Simulation summary

reaction Mo(C6H6)(CO)3* → Mo(cyclo[CCHCHCHCHCH])(CO)3* + H* on Mo(110) precovered with 11.4 H per nm², 1.75 nm² surface supercell | rev-vdW-DF2 (remark: the barrier may be too high, as the path starts above the reactants' lowest state) | C-H separation at the saddle point for the dissociating bond: 1.70 Å | ν‡ (magnitude of the imaginary frequency, fixed slab): 952 cm-1 | q_Bader(ads) at the TS: -2.19 e | ZPE(TS) − ZPE(reactant state): -0.23 eV
CH3CH2I* dissociation to CH3CHI* + H* on CO/Rh(111) with 9.9 CO species/nm², 1.01 nm² surface supercell | rev-vdW-DF2 | C-H separation at the saddle point for the dissociating bond: 1.62 Å | ν‡ (magnitude of the imaginary frequency, fixed slab): 790 cm-1 | q_Bader(ads) at the TS: 0.46 e | ZPE(TS) − ZPE(reactant state): -0.15 eV